First-principles data

crystal & case & theory & remark & grafting energy per molecule from the vapour onto the ungrafted surface (favourable when negative) [eV] \\
\hline
clean nickel (111) surface & ordered monolayer of the amine C8H19N (R-NH2 → RNH2*, R = octyl), surface density 3.85 molecules per nm², 1 in each cell & optB88-vdW on rev-vdW-DF2 geometries & not checked against measurements & -1.73 \\